DFT results

Compound & Symmetry & System & Method & Remark & Substitutional energy [eV] \\
\hline
In$_5$NAs$_4$ & Imm2 & substitutional Fe impurity at the In site (next to 2 N), site fraction 1/15 & r²SCAN+rVV10 & doubtful: it includes the strain energy of another functional's geometry & 1.43 \\
Cu2ZnGeS2Te2 & Fmm2 & Si substituting for Ge, 1 in 4 & BEEF-vdW & doubtful: it includes the strain energy of another functional's geometry & -0.28 \\
In$_3$PAsSb & Pm & substitutional Te impurity at the As site (site 1 of 2), site fraction 1/4 & LDA & doubtful: it includes the strain energy of another functional's geometry & 0.34 \\
MgLa2GeO6 & R-3 & Zr substituting for La, 1 in 6 & PET-OMat-S (machine-learned potential) & - & 2.22 \\
ordered Hg$_{0.875}$Zn$_{0.125}$Te & Amm2 & substitutional Al impurity at the Hg site (site 2 of 4), site fraction 1/14 & BEEF-vdW & doubtful: it includes the strain energy of another functional's geometry & -0.55 \\
CdSb$_2$O$_6$ & P-31m & substitutional Sn impurity at the Sb site, site fraction 1/6 & r2SCAN & - & 1.87 \\
rubidium silver sulfide (Rb$_2$Ag$_4$S$_3$) & C2/m & substitutional As impurity at the S site (site 2 of 3), site fraction 1/12 & PET-OMat-S (machine-learned potential) & - & 1.42 \\
magnesium ruthenium oxide (Mg$_3$RuO$_6$) & R-3 & substitutional Mn impurity at the Ru site (site 2 of 2), site fraction 1/4 & r2SCAN & - & -0.93 \\
Cu$_2$HgSiS$_2$Se$_2$ & C2 & substitutional B impurity at the Si site, site fraction 1/4 & PET-OMat-S (machine-learned potential) & - & 0.89 \\
strontium gallium silicide (SrGaSi) & I4$_1$md & substitutional Na impurity at the Sr site, site fraction 1/10 & PBEsol & - & 1.70 \\
Ti$_8$N$_3$O & C2/m & substitutional Se impurity at the N site (site 1 of 2), site fraction 1/9 & PET-OMat-S (machine-learned potential) & - & 3.82 \\
InAl$_2$N$_2$P & Cm & substitutional O impurity at the N site (site 3 of 4), site fraction 1/12 & SevenNet-0 (machine-learned potential) & - & -2.15 \\
Ga4PAs2Sb & P3m1 & Te substituting for Sb (site 1 of 2), 1 in 6 & r2SCAN & - & 0.43 \\
Li-Zr-Pd-In compound LiZrPdIn & F-43m & substitutional Cd impurity at the In site, site fraction 1/8 & PBEsol & - & 1.06 \\
Mg-Y-Cu compound Mg$_3$Y$_2$Cu & R-3m & substitutional Ag impurity at the Cu site, site fraction 1/4 & r2SCAN & - & -0.54 \\
platinum lead bismuth iodide (PtPbBi$_6$I$_{12}$) & R-3 & substitutional Se impurity at the I site (2-fold site), site fraction 1/24 & LDA & doubtful: it includes the strain energy of another functional's geometry & 0.96 \\
ilmenite CoMnO$_3$ & - & substitutional Fe impurity at the Mn site, site fraction 1/8 & PBEsol & - & 1.41 \\
calcium zirconium tantalum nitride (Ca$_4$Zr$_3$TaN$_8$) & R-3m & substitutional As impurity at the N site (next to 3 Ca and 3 Zr), site fraction 1/16 & MACE-MPA-0 (machine-learned potential) & - & 3.89 \\
hafnium zirconium nitride (Hf$_3$Zr$_6$N) & Cmc2$_1$ & substitutional F impurity at the N site, site fraction 1/4 & PBEsol & - & 0.37 \\
Mg$_2$TeCl$_2$ & R-3m & substitutional Bi impurity at the Te site, site fraction 1/7 & LDA & doubtful: it includes the strain energy of another functional's geometry & 2.05 \\
Pd-Au-Sn compound Pd$_8$AuSn$_2$ & P-1 & substitutional Al impurity at the Sn site, site fraction 1/6 & MACE-MPA-0 (machine-learned potential) & - & -0.65 \\
Mn-Ir compound Mn$_3$Ir$_5$ & Cmmm & substitutional Co impurity at the Mn site (next to 10 Ir and 2 Mn), site fraction 1/12 & SevenNet-l3i5 (machine-learned potential) & - & 0.76 \\
Ti-V-Mo-Co compound TiVMoCo & P4mm & substitutional Cu impurity at the Co site, site fraction 1/8 & r2SCAN & - & 0.22 \\
A15 Mo$_3$Sn & Pm-3n & substitutional Sc impurity at the Mo site, site fraction 1/24 & LDA & doubtful: it includes the strain energy of another functional's geometry & -0.99 \\
Hf-Zr-Ir compound Hf$_2$ZrIr$_9$ & P4/mmm & substitutional Na impurity at the Hf site, site fraction 1/4 & r2SCAN & - & 5.49 \\
L10 AuCu & - & substitutional Ga impurity at the Cu site, site fraction 1/16 & BEEF-vdW & doubtful: it includes the strain energy of another functional's geometry & -0.23 \\
Ti3Ni4As4 & I-42m & Ge substituting for As (site 2 of 2), 1 in 12 & PBEsol & - & 0.91 \\
silver zinc iodide (Ag$_2$ZnI$_4$) & Pmn2$_1$ & substitutional Ga impurity at the Zn site, site fraction 1/4 & PET-OMat-S (machine-learned potential) & - & 1.03 \\
B2 TiCo & - & substitutional Cr impurity at the Ti site, site fraction 1/16 & r²SCAN+rVV10 & - & 0.67 \\
In2Al5P2As5 & R3m & Si substituting for As (site 1 of 5), 1 in 20 & PET-MAD-S 1.6+D3(BJ) (machine-learned potential) & - & 2.12 \\
aluminum antimonide (AlSb) & - & substitutional Ag impurity at the Al site, site fraction 1/27 & LDA & doubtful: it includes the strain energy of another functional's geometry & 1.87 \\
molybdenum nickel silicide (MoNi$_2$Si$_3$) & R3m & substitutional Re impurity at the Mo site, site fraction 1/4 & LDA & doubtful: it includes the strain energy of another functional's geometry & 0.63 \\